{"formula": "amorphous HfO2 with 6.7 OH/nm²", "case": "reaction CH3O3S* + H* → MeSO3H at a full inhibitor layer of methanesulfonic acid (bound by MeSO3H + OH* → CH3SO3* + H2O; 4.2 per nm²), in-plane cell area 1.19 nm²", "xc": "transition-state theory on HSE06-D3(BJ)//r2SCAN+rVV10", "remark": "r2SCAN+rVV10 missed its lab check on layers' densities and losses; a higher saddle may lie on the way; one patch of a glass that a learned potential made", "Arrhenius activation energy of the forward reaction (250 °C) [eV]": 1.30, "log10 of the rate constant of the forward reaction in s⁻¹ (250 °C)": 1.5}
{"formula": "amorphous Al2O3 with 7.2 OH/nm²", "case": "reaction C2H5O* + H* → EtOH at a full inhibitor layer of ethanol (bound by EtOH + OH* → C2H5O* + H2O; 5.4 per nm²), in-plane cell area 1.11 nm²", "xc": "transition-state theory on r2SCAN+rVV10", "remark": "this method missed its lab check on layers' densities and losses; one patch of a glass that a learned potential made; the slab has a lower form", "Arrhenius activation energy of the forward reaction (250 °C) [eV]": 0.22, "log10 of the prefactor of the forward reaction in s⁻¹ (250 °C)": 12.8, "log10 of the rate constant of the forward reaction in s⁻¹ (250 °C)": 10.7, "log10 of the reverse rate constant in s⁻¹ (250 °C)": 11.3, "Arrhenius activation energy of desorption of the gaseous product (250 °C) [eV]": 0.74, "log10 of the prefactor of desorption of the gaseous product in s⁻¹ (250 °C)": 16.9}